DFT results

DFT-r2SCAN predicts that Bi8Ba7O24 (Pm-3m) has a formation enthalpy of -1.87 eV/atom.

SCAN gives Be2IrW (Fm-3m) a formation enthalpy of -0.13 eV/atom.

DFT-r2SCAN gives ZrYN2 (R-3m) a formation enthalpy of -1.97 eV/atom.

DFT-r2SCAN gives LiSiC2 (I41/amd) a formation enthalpy of 0.54 eV/atom.